compound & space group & case & theory & result \\
\hline
CaF2-type iron disilicide & - & +4.5% shear strain between [110] and [001] & r2SCAN meta-GGA & average nearest-neighbor distance 2.307 Å; distance from iron to the closest atom in its first coordination shell 2.307 Å; longest center-to-vertex distance in the Fe coordination polyhedron 2.320 Å \\
As$_{3}$N$_{5}$ & C2/c & on the lattice of P3N5 & HSE06 hybrid DFT & average nearest-neighbor distance 1.683 Å; average As-site bond length (4 nearest neighbors) 1.730 Å \\